one O2 molecule on freestanding 1H-MoS2 monolayer with a one-ring vacancy cluster of three Mo and three S atomic columns was studied in RPBE-D3(0) on r2SCAN+rVV10 geometries (remark: r2SCAN+rVV10 missed its lab check on the few such cases measured; the empty sheet may be in a higher spin state; one such state, which may not be the lowest), where its energy relative to the free gas, dissociated and chemisorbed equals -6.37 eV.